DFT results

compound & system & functional & remark & Gibbs energy of the seventh intermediate relative to the separated reactants (adduct, 25 °C) [kJ/mol] & Gibbs energy of the eighth transition state relative to the separated reactants (H transfer, 25 °C) [kJ/mol] & Gibbs energy of the eighth intermediate relative to the separated reactants (adduct, 25 °C) [kJ/mol] & Gibbs energy of the ninth transition state relative to the separated reactants (Si-N breaks, 25 °C) [kJ/mol] & Gibbs energy of the product complex relative to the separated reactants (25 °C) [kJ/mol] \\
\hline
aqueous-phase scission of the silicon–nitrogen bond in Si(NH₂)₃-NHSi(CH₃)₃ (a molecular model for SiCN) by H₃PO₄ & associative pathway, 3 additional explicit waters, etchant concentration 1 mol/L & ωB97M-V/SMD//B3LYP-D4 & this method missed its lab check & -99.2 & -70.6 & -74.8 & -54.8 & -112.6 \\